Simulation summary

With hybrid DFT (HSE06), we obtain for the phosphorus–hydrogen complex (P<sub>C</sub>–H<sub>i</sub>) in 4H-SiC (C site with quasi-cubic stacking, spin magnetic moments of 1 μB in the +1 charge state and 0 μB in the 0 charge state, with the +1 state in a metastable atomic configuration) (remark: one charge is never the lowest (negative U); such values missed their lab check) an emission width at 0 K (electron capture at charge +1) of 0.60 eV.